crystal; case; functional; largest principal self-force constant with all other atoms frozen [eV/Å²]; second-largest eigenvalue of the single-atom Hessian (all other atoms frozen) [eV/Å²]; self-force constant along the softest principal axis with the rest of the lattice frozen [eV/Å²]
ferroelectric orthorhombic HfO2; N_{O}-Sr_{Hf} complex, charge +2, at a 3-fold site of O, C1 symmetry, atom: the defect's N, with 2 O, 3 Hf and 1 Sr as neighbours; r²SCAN; 40.9; 27.5; 7.02